IrAl(110)/SiO2(0001) coincidence interface (α-quartz, O-terminated), Ir on Al site, antisite at the most stable site, one per 1.27 nm², 10:6 coincidence cell, 0° rotation, SiO2 strained by 1.4% and -0.6% / DFT-r2SCAN (remark: an idealized interface, with no sites tried inside the SiO2; the partner has distorted; the host has moments that may be an artifact) / closest Ir-O contact of the antisite atom: 2.23 angstrom / nearest-neighbor Ir-Ir separation around the Ir antisite: 2.61 angstrom / closest Ir-Al contact of the antisite atom: 2.68 angstrom / Bader charge of the Ir antisite: 0.07 e / μ_Hirshfeld of the Ir antisite: 0.03 μB / Voronoi polyhedron volume, Ir antisite: 15.3 Å3